DFT results

crystal & system & theory & remark & charge state stable throughout the band gap of amorphous InGaZnO$_4$ [e] \\
\hline
oxygen vacancy (V_O) close to the interface between amorphous SiO$_2$ and amorphous InGaZnO$_4$ (model 2) & at a depth of 2.3 Å in amorphous InGaZnO$_4$ from interface 1, with 1 Ga, 1 In and 1 Zn nearest neighbors & HISS & one site in one model; shallow levels aren't counted; the defect moves or rebonds away from this site; a lower structure may be missing & 2 \\
substitutional hafnium (Hf_Ga) with additional hydrogen near the a-Al$_2$O$_3$/a-InGaZnO$_4$ heterointerface & d$_{int}$ = 3.8 Å (in a-InGaZnO$_4$, from interface #1) & hybrid DFT (HSE06) & one site in one model; shallow levels aren't counted; includes a wider rearrangement of the stack & 2 \\
Sn_Ga near the a-HfO$_2$/a-InGaZnO$_4$ interface & d$_{int}$ = 6.2 Å (in a-InGaZnO$_4$, from interface #1) & DFT (r2SCAN) & one site in one model; shallow levels aren't counted & 1 \\